Computed values

At the DFT-PBE level, Y2TaNbO8 (space group P2) (at 12 gigapascals) shows a lattice constant a of 5.054 Å, a lattice constant b of 5.306 Å, a lattice constant c of 5.235 Å, a density of 6.892 g/cm³, a mean distance to the nearest neighbour of 1.963 Å and a shortest distance from O to its first shell of neighbours of 1.850 Å.
According to DFT-PBE, Ba2BiNbO6 (space group P4/mmm) has a lattice constant a of 4.324 Å, a lattice constant c of 8.645 Å, a density of 6.908 g/cm³, a mean distance to the nearest neighbour of 2.265 Å, a shortest distance from Nb to its first shell of neighbours of 1.923 Å and a longest distance from Nb to its first shell of neighbours of 2.162 Å.
At the DFT-PBEsol level, Ni2CuAl3 (space group Pm) shows a lattice constant a of 4.414 Å, a lattice constant b of 2.788 Å, a lattice constant c of 6.152 Å, a density of 5.749 g/cm³, a mean distance to the nearest neighbour of 2.453 Å and a β of the conventional cell of 92.51 °.
At the DFT-PBE level, ScNi2Si3 (space group I4/mmm) shows a lattice constant a of 3.799 Å and a lattice constant c of 23.72 Å.
At the DFT-PBEsol level, CdMnTe2 (space group P-3m1) shows a lattice constant a of 4.136 Å, a lattice constant c of 6.800 Å, a density of 6.965 g/cm³ and a mean distance to the nearest neighbour of 2.892 Å.
According to DFT-PBEsol, ordered W0.75Mo0.25O3 (space group P4/mmm) (under biaxial strain of -1% in the (001) plane) has a lattice constant a of 7.530 Å, a lattice constant c of 3.809 Å, a density of 6.455 g/cm³, a mean distance to the nearest neighbour of 1.886 Å, a shortest distance from W to its first shell of neighbours of 1.882 Å and a longest distance from W to its first shell of neighbours of 1.904 Å.
According to PBE+U, Mg2Mn9ZnO16 (space group C2) has a lattice constant a of 8.263 Å, a lattice constant b of 8.192 Å, a lattice constant c of 9.463 Å and a β of the conventional cell of 90.00 °.
According to DFT (r2SCAN), Si5C7 (space group Cm) (under biaxial strain of +0.5% in the (010) plane) has a lattice constant a of 12.76 Å, a lattice constant b of 2.768 Å, a lattice constant c of 7.321 Å, a density of 2.931 g/cm³, a mean distance to the nearest neighbour of 1.710 Å and a shortest distance from Si to its first shell of neighbours of 1.785 Å.